| Crystal | Symmetry | System | Method | Remark | Defect–defect interaction energy (negative if attractive) [eV] |
|---|---|---|---|---|---|
| Mn8Al7As | Fd-3m | far pair | HISS | doubtful: it includes the strain energy of another functional's geometry | -0.077 |